crystal	symmetry	system	functional	remark	result
Ca5In2Sb6	Pbam	(110) slab	band alignment (HSE06, as a correction to r²SCAN+rVV10)	about 1.0 eV less on a face of like energy	height of the HSE06 conduction band edge above the water reduction level at pH 7 1.08 eV
Cu2Ga2TeS3	C2	(20-1) surface	band alignment (HSE06, as a correction to r²SCAN+rVV10)	-	height of the HSE06 conduction band edge above the water reduction level at pH 7 0.09 eV; HSE06 driving force for water oxidation at pH 7 0.48 eV; HSE06 limiting driving force for water splitting at pH 7 on the most stable surface 0.09 eV
stannite-type Cu2CdSnTe4	-	(001) slab	band alignment (HSE06, as a correction to r²SCAN+rVV10)	-	height of the HSE06 conduction band edge above the water reduction level at pH 7 -0.26 eV; HSE06 driving force for water oxidation at pH 7 -0.28 eV; HSE06 limiting driving force for water splitting at pH 7 on the most stable surface -0.28 eV
Mo2Te3Se	P3m1	(0001) slab, against: water	band alignment (HSE06, as a correction to r²SCAN+rVV10)	edges about 0.4 eV higher on a face of like energy	height of the HSE06 conduction band edge above the water reduction level at pH 7 -0.20 eV; HSE06 driving force for water oxidation at pH 7 -0.04 eV; limiting driving force for water splitting at pH 7 (HSE06) -0.20 eV
Li2In2SiSe6	Cc	(010) slab	band alignment (HSE06, as a correction to r²SCAN+rVV10)	-	height of the HSE06 conduction band edge above the water reduction level at pH 7 -0.32 eV; HSE06 driving force for water oxidation at pH 7 1.53 eV; HSE06 limiting driving force for water splitting at pH 7 on the most stable surface -0.32 eV
chalcopyrite LiGaTe2	-	(110) slab	band alignment (HSE06, as a correction to r²SCAN+rVV10)	about 0.4 eV more on a face of like energy	height of the HSE06 conduction band edge above the water reduction level at pH 7 0.63 eV
SbOBr	P4/nmm	(001) slab	band alignment (HSE06, as a correction to r²SCAN+rVV10)	-	height of the HSE06 conduction band edge above the water reduction level at pH 7 -0.71 eV; HSE06 driving force for water oxidation at pH 7 1.71 eV; HSE06 limiting driving force for water splitting at pH 7 on the most stable surface -0.71 eV
KNdCdTe3	Cmcm	(010) slab	band alignment (HSE06, as a correction to r²SCAN+rVV10)	-	height of the HSE06 conduction band edge above the water reduction level at pH 7 1.96 eV; HSE06 driving force for water oxidation at pH 7 -1.30 eV; HSE06 limiting driving force for water splitting at pH 7 on the most stable surface -1.30 eV